With HSE06 hybrid DFT, we obtain for In_Hf point defect close to the interface of amorphous HfO2 on amorphous InGaZn4O7 (interface 2, depth 1.1 Å into a-HfO2, 6 oxygen neighbors) (remark: one site in one model; involves a charge at which the stack's own anions bond to each other; not converged with the cell's size; this method missed its lab check) an effective Hubbard correlation energy U of the defect at charge 0 of -0.54 eV. With TASK, we obtain for a silicon vacancy near the interface between SiO2 and Si0.5Ge0.5(001) strained to the Si lattice (4.9 Å into Si0.5Ge0.5 from interface 1, local environment 2 Ge + 2 Si) (remark: one site in one model; a nearby site is lower; a lower state of another sort isn't counted; a broken-symmetry spin state; the same calculation in HSE06 missed its lab check) an effective Hubbard correlation energy U of the defect at charge 0 of 0.57 eV and an effective Hubbard correlation energy U of the defect at charge -1 of 0.25 eV.